First-principles data

- amorphous InGaZnO4, O atom (bonded to 1 In and 2 Ga; 3.60 Å from the defect) at an O vacancy holding one H (charge +1; as H on metal; the missing O was bonded to 3 In and 1 Ga; nearest metals Ga at 1.9 Å, In at 2.2 Å, In at 2.4 Å, In at 2.6 Å and Ga at 3.6 Å): r²SCAN (remark: such values missed their lab check; a learned potential made the glass) ¹⁷O QCC (C_Q) 5.43 MHz, η (EFG) 0.33